DFT results

Crystal, Space group, System, Functional, Result
scandium dioxide (ScO₂), "C2/m, No. 12", -, r²SCAN, frequency of the lowest Γ-point optical mode (negative values denote imaginary frequencies) 197.7 cm-1; directionally averaged lattice thermal conductivity κ_L at room temperature 24.20 W/(m·K); mean κ_lat of the monoisotopic crystal at room temperature 24.22 W/(m·K)
Mo1 Se3 Te1 Zr1, "P3m1, No. 156", (0001)-plane biaxial strain: +1%, r2SCAN+rVV10, frequency of the lowest Γ-point optical mode (negative values denote imaginary frequencies) 19.38 cm-1